HoAgSe2 (space group P21/c) was studied in HSE06 hybrid DFT (remark: 4f levels left out), where its calculated min. direct gap equals 1.68 eV.